Computed values

orthorhombic FrMoF6 (Immm, #71)
functional: r²SCAN+U
absolute value of the spin moment μS at the Mo site (SOC included): 0.53 μB
net spin moment μS from a spin-orbit calculation: 1.00 μB per formula unit